Simulation summary

α-quartz SiO2, oxygen self-interstitial next to a zirconium substitutional on silicon, charge -1, spin 1/2, about C1 symmetry, nucleus: Si with 4 O at 1.59 to 1.63 Å, 2.92 Å from the atom with the most spin; DFT-HSE06 (remark: the isotropic part lacks core polarization); principal ²⁹Si hyperfine value (smallest in size) 0.38 MHz; principal ²⁹Si hyperfine value (middle in size) 1.66 MHz; principal ²⁹Si hyperfine value (largest in size) 1.72 MHz
monoclinic HfO2 (P2_1/c), niobium substitutional on hafnium next to a lanthanum substitutional on hafnium, charge +2, spin 1, about C1 symmetry, nucleus: Nb with 7 O at 1.87 to 2.27 Å, part of the defect, 7.77 Å from the atom with the most spin; DFT-HSE06 (remark: transition-metal guests' couplings missed their lab check); principal ⁹³Nb hyperfine value (smallest in size) 0.12 MHz; principal ⁹³Nb hyperfine value (middle in size) -0.16 MHz; principal ⁹³Nb hyperfine value (largest in size) -0.23 MHz; core-polarization part of the isotropic ⁹³Nb hyperfine coupling 0.00 MHz